Computed values

Q: What does rVV10 give for the titanium niobium molybdenum selenide Ti₂NbMoSe₈ (Cm, no. 8) (+1.5% (100) biaxial strain)?
A: The density of states within about 0.4 eV of the Fermi level is 0.618 states/eV per atom, the spin polarisation near the Fermi level is 10.52 %, the largest spin moment on one atom is 0.444 μB, the energy relative to the unstrained cell is 4.580 meV/atom and the mean in-plane stress, positive in tension is 2.168 GPa.

Task: estimate the DFT (PBEsol) result for the Mn-Ru-Sn compound Mn₂RuSn (F-43m, no. 216) (up-up-down-down magnetic structure) (remark: doubtful).
Answer: density of states within about 0.4 eV of the Fermi level 1.132 states/eV per atom and energy relative to the parallel start -98.30 meV per Mn atom

Q: What does DFT (PBEsol) give for Mn₂ZrCSi (Cmcm, no. 63) (ferromagnetically ordered)?
A: The density of states within about 0.4 eV of the Fermi level is 0.699 states/eV per atom, the spin polarisation near the Fermi level is -3.67 % and the largest spin moment on one atom is 0.809 μB.

Task: estimate the rVV10 result for Sn5PbSe8 (C2/m).
Answer: density of states within about 0.4 eV of the Fermi level 0.508 states/eV per atom